DFT results

Tersoff (force field) run on ordered Ge0.625Si0.375 (R3m, rhombohedral), +2.25% [0001] uniaxial strain, lateral dimensions fixed finished: energy relative to the unstrained cell = 5.712 meV/atom, uniaxial stress, positive in tension = 3.726 GPa
AIREBO (force field) run on C (Fd-3m), +1% biaxial strain in the (110) plane finished: energy relative to the unstrained cell = 4.647 meV/atom, mean in-plane stress, positive in tension = 12.88 GPa
PBE+D3(BJ) run on ordered GaTe0.5Se0.5 (P-6m2, hexagonal), +2.4% (0001) biaxial strain finished: energy relative to the unstrained cell = 7.898 meV/atom, mean in-plane stress, positive in tension = 1.919 GPa
MACE-MPA-0 (machine-learned potential) run on ordered NiGe0.5Si0.5 (Pmc21, orthorhombic), +3% [100] uniaxial strain, lateral dimensions fixed finished: energy relative to the unstrained cell = 5.748 meV/atom, uniaxial stress, positive in tension = 4.696 GPa
RPBE run on Li2PdO2 (Immm, orthorhombic), +3% biaxial strain in (100), no Poisson relaxation finished: energy relative to the unstrained cell = 10.10 meV/atom, mean in-plane stress, positive in tension = 4.486 GPa
r2SCAN+D3(BJ)-ATM run on BaSrTi2O6 (R3m, rhombohedral), +2% (0001) biaxial strain finished: energy relative to the unstrained cell = 10.49 meV/atom, mean in-plane stress, positive in tension = 6.514 GPa
DFT-r2SCAN run on AlN (F-43m), +1.6% biaxial strain in the (001) plane finished: energy relative to the unstrained cell = 4.748 meV/atom, mean in-plane stress, positive in tension = 4.456 GPa
MACE-MPA-0 (machine-learned potential) run on WMo2CrN4 (P3m1), -1.5% biaxial strain in the (0001) plane, other dimensions held finished: energy relative to the unstrained cell = 13.27 meV/atom, mean in-plane stress, positive in tension = -15.33 GPa
PBE+D3(BJ) run on 2H-WSe2, +1.6% [1-100] uniaxial strain finished: energy relative to the unstrained cell = 2.825 meV/atom, uniaxial stress, positive in tension = 2.960 GPa
EAM (force field) run on Au5Ag (P2/m, monoclinic), +2.4% biaxial strain in (001), no Poisson relaxation finished: energy relative to the unstrained cell = 18.50 meV/atom, mean in-plane stress, positive in tension = 6.717 GPa
DFT-PBE run on zinc-blende ZnS (F-43m, cubic), +1% (001) biaxial strain finished: energy relative to the unstrained cell = 0.637 meV/atom, mean in-plane stress, positive in tension = 0.819 GPa
SevenNet-0 (machine-learned potential) run on TiNbO4 (Cmmm, orthorhombic), +2% (001) biaxial strain finished: energy relative to the unstrained cell = 9.031 meV/atom, mean in-plane stress, positive in tension = 6.272 GPa
SevenNet-0 (machine-learned potential) run on AgCuPdSn (Pm), +1.2% biaxial strain in the (100) plane finished: energy relative to the unstrained cell = 1.348 meV/atom, mean in-plane stress, positive in tension = 1.043 GPa
Tersoff (force field) run on quartz (SiO2) (P3221, trigonal), -1% (0001) biaxial strain finished: energy relative to the unstrained cell = 0.911 meV/atom, mean in-plane stress, positive in tension = -1.093 GPa
DFT-PBEsol run on Y2CoAgBi2 (R3m, rhombohedral), -1% (0001) biaxial strain finished: energy relative to the unstrained cell = 2.228 meV/atom, mean in-plane stress, positive in tension = -1.503 GPa
CHGNet 0.3.0 (machine-learned potential) run on Ba2ZrTiO6 (Amm2, orthorhombic), +2.25% [010]/[100] shear strain finished: energy relative to the unstrained cell = 1.470 meV/atom, shear stress = 1.445 GPa